Within r²SCAN on r²SCAN+rVV10 geometries, a surface Hf atom (bonded to 4 O and 2 F, and to F of the adsorbate; 1.1 Å below the adsorbate-free surface's top heavy atom) beside intact adsorbed hexafluoroacetylacetone (enol) on fluorinated monoclinic HfO2(001), with 7.6 bridging F per nm² (coverage 0.95 per nm²) (remark: one of several forms of this termination; the surface is metastable, as it has a lower form; at best metastable, as a reacted form is lower) is found to have a Bader effective charge of hafnium in the ground state of 2.69 e and a Bader charge on Hf in the core-hole state, including the charge of the hole of 2.85 e.